Computed values

Lu2SnTe4 (lutetium tin telluride) (Fd-3m) was studied in DFT-r2SCAN, where its electronic permittivity equals 11.62.
Ba2NCl (R-3m) was studied in DFT-r2SCAN, where its electronic permittivity equals 4.73.
Within DFT-HSE06, LaMgO(BO3) (Pnma) is found to have an electronic permittivity of 3.32, a lowest optical vibration at Γ of 69 cm⁻¹ and a highest vibration at Γ, with the longitudinal shift of 1401 cm⁻¹.
BaBe2(PO4)2 (P2_1/c) was studied in DFT-r2SCAN, where its electronic permittivity equals 2.59, its lowest optical vibration at Γ equals 71 cm⁻¹ and its highest vibration at Γ, with the longitudinal shift equals 1224 cm⁻¹.